Simulation summary

[MACE-MPA-0+D3(BJ) (machine-learned potential)] CsCdGaCl6 (space group #149): elastic modulus C44 = 6.87 GPa, Poisson's ratio νH in the Hill approximation = 0.321, longitudinal wave velocity of the polycrystalline aggregate = 2.990 km s⁻¹, shear sound speed (polycrystalline) = 1.535 km s⁻¹, Debye temperature from elastic constants = 160.9 K
[PET-MAD-S 1.6+D3(BJ) (machine-learned potential)] Sb2Se3S (space group Cm): cell volume per atom = 27 A^3/atom